{"formula": "Cs2PbSnI6", "sg": "P4/m", "case": "-3% biaxial strain in the (001) plane", "xc": "DFT (PBEsol)", "lattice constant a [Å]": 8.303, "lattice constant c [Å]": 6.411, "density [g/cm³]": 5.084, "mean distance to the nearest neighbour [Å]": 3.230, "shortest distance from Cs to its first shell of neighbours [Å]": 3.804, "longest distance from Cs to its first shell of neighbours [Å]": 4.152}
{"formula": "cadmium metastannate (CdSnO3)", "sg": "R32", "case": "+3% biaxial strain in the (0001) plane", "xc": "DFT (PBEsol)", "lattice constant a [Å]": 5.734, "lattice constant c [Å]": 14.00, "density [g/cm³]": 6.978, "mean distance to the nearest neighbour [Å]": 2.134, "shortest distance from Cd to its first shell of neighbours [Å]": 2.230, "longest distance from Cd to its first shell of neighbours [Å]": 2.515, "lab value": "unstrained CdSnO3 (perovskite type, Pnma): density = 7.615 g/cm³ (X-ray cell volume)"}
{"formula": "HfZrTi2O8", "sg": "Pm", "xc": "DFT (PBE)", "lattice constant a [Å]": 5.349, "lattice constant b [Å]": 3.436, "lattice constant c [Å]": 7.434, "density [g/cm³]": 6.167, "mean distance to the nearest neighbour [Å]": 1.983, "β of the conventional cell [°]": 103.4}
{"formula": "CuAu-ordered GaAlN2", "sg": "P-4m2", "xc": "DFT (PBE)", "lattice constant a [Å]": 3.168, "lattice constant c [Å]": 4.463, "density [g/cm³]": 4.624, "mean distance to the nearest neighbour [Å]": 1.923}